Computed values

| compound | symmetry | theory | lowest zone-center optical phonon frequency (negative if imaginary) [cm-1] |
|---|---|---|---|
| cubic Cu2C | #225 | LDA | 225.1 |